Q: What does DFT (r2SCAN) give for vacancy-assisted Ca migration in NbN (P-6m2) (occupying the Nb lattice site, associated with a missing Nb atom) (remark: a structure wasn't relaxed in its final electronic state)?
A: The Bader charge on Ca at the saddle point is 1.29 e, the magnetic moment of Ca at the transition state is 0.08 μ_B, the saddle-point relaxation volume is 1.8 Å^3, the shortest Ca-N interatomic distance at the saddle point is 2.28 angstrom and the shortest Ca-Nb interatomic distance at the saddle point is 2.88 angstrom.

Task: estimate the DFT (r2SCAN) result for a substitutional Ca impurity at the Ni site (CaNi) in Ni2Si (Pnma) (lowest-energy inequivalent site).
Answer: Ca Bader charge 1.16 e, local magnetic moment on Ca 0 μ_B, V_rel 16.4 Å^3, d_min(Ca-Si) 2.63 angstrom and d_min(Ca-Ni) 2.64 angstrom